Simulation summary

At the hybrid DFT (HSE06) level, the (1 0 0) GaAu$_{2}$CaGe surface (space group P4/nmm, tetragonal) (8.6 Å film) shows a work function of 3.9 eV.
According to DFT (r2SCAN), Pt$_{2}$Pd$_{4}$Ge$_{3}$ (space group Amm2, orthorhombic) has an elastic Debye temperature of 263.6 K.
According to DFT-PBEsol, a neutral Sb-on-As antisite (site 5 of 6) in In8PAs6Sb (space group Cm) (32-atom cell, from the pure elements) (remark: doubtful: it relaxed to a cell whose proportions differ from the given one's by over 8%) has a defect formation energy of 0.4 eV.
According to MS-PBEl, Ga3NAsSb (space group Imm2) has a calculated band gap of 0.0 eV.